* ZrN (Fm-3m), F migration by the interstitial mechanism: DFT-r2SCAN (remark: not checked against measurements) activation barrier for 3D migration neglecting zero-point vibrational energy 1.79 eV, activation barrier for 3D migration including zero-point vibrational energy 1.76 eV
* TiC (Fm-3m), B migration by the interstitial mechanism: DFT-r2SCAN (remark: not checked against measurements) activation barrier for 3D migration neglecting zero-point vibrational energy 1.28 eV, activation barrier for 3D migration including zero-point vibrational energy 1.29 eV
* Pd (Fm-3m), S migration by the interstitial mechanism: PBEsol on rescaled r²SCAN geometries (remark: not checked against measurements; run without spin, though r2SCAN would give the crystal moments) activation barrier for 3D migration neglecting zero-point vibrational energy 1.27 eV, E$_m$ for 3D diffusion (incl. r2SCAN ZPE) 1.25 eV
* cubic Rh (Fm-3m, no. 225), oxygen hopping between interstitial positions: PBEsol on rescaled r²SCAN geometries (remark: the same calculation in r2SCAN missed its lab check on diffusivities) activation barrier for 3D migration neglecting zero-point vibrational energy 1.58 eV, E$_m$ for 3D diffusion (incl. r2SCAN ZPE) 1.54 eV
* OsAl (Pm-3m), Cl migration by the interstitial mechanism: r²SCAN+rVV10 on rescaled r²SCAN geometries (remark: not checked against measurements; the small cell strains the saddle, raising its energy; the barrier differs much at the rougher settings that chose the path) activation barrier for 3D migration neglecting zero-point vibrational energy 1.07 eV, E$_m$ for 3D diffusion (incl. r2SCAN ZPE) 1.06 eV
* cubic Ni$_3$Al (Pm-3m, no. 221), carbon hopping between interstitial positions: DFT-r2SCAN (remark: not checked against measurements; run without spin, though r2SCAN would give the crystal moments) activation barrier for 3D migration neglecting zero-point vibrational energy 2.86 eV, activation barrier for 3D migration including zero-point vibrational energy 2.81 eV
* cubic Cu (Fm-3m, no. 225), oxygen hopping between interstitial positions: PBEsol on rescaled r²SCAN geometries (remark: the same calculation in r2SCAN missed its lab check on diffusivities) activation barrier for 3D migration neglecting zero-point vibrational energy 0.60 eV, E$_m$ for 3D diffusion (incl. r2SCAN ZPE) 0.59 eV
* RhSi (Pnma), N migration by the interstitial mechanism: PBEsol on rescaled r²SCAN geometries (remark: not checked against measurements) activation barrier for 3D migration neglecting zero-point vibrational energy 1.79 eV, E$_m$ for 3D diffusion (incl. r2SCAN ZPE) 1.76 eV
* trigonal Ni$_2$Al$_3$ (P-3m1, no. 164), carbon hopping between interstitial positions: PBEsol on rescaled r²SCAN geometries (remark: not checked against measurements) activation barrier for 3D migration neglecting zero-point vibrational energy 0.83 eV, E$_m$ for 3D diffusion (incl. r2SCAN ZPE) 0.80 eV
* Hf (P63/mmc), N migration by the interstitial mechanism: DFT-r2SCAN (remark: this method missed its lab check on diffusivities) activation barrier for 3D migration neglecting zero-point vibrational energy 2.80 eV, activation barrier for 3D migration including zero-point vibrational energy 2.79 eV
* Ni2Si (Pnma), C migration by the interstitial mechanism: RPBE on rescaled r²SCAN geometries (remark: not checked against measurements) activation barrier for 3D migration neglecting zero-point vibrational energy 1.33 eV, E$_m$ for 3D diffusion (incl. r2SCAN ZPE) 1.29 eV
* cubic TaC (Fm-3m, no. 225), oxygen hopping between interstitial positions: RPBE on rescaled r²SCAN geometries (remark: not checked against measurements) activation barrier for 3D migration neglecting zero-point vibrational energy 0.88 eV, E$_m$ for 3D diffusion (incl. r2SCAN ZPE) 0.84 eV